NpTe2I2 in C2/m; r2SCAN+rVV10; volume per atom 40 Å³ per atom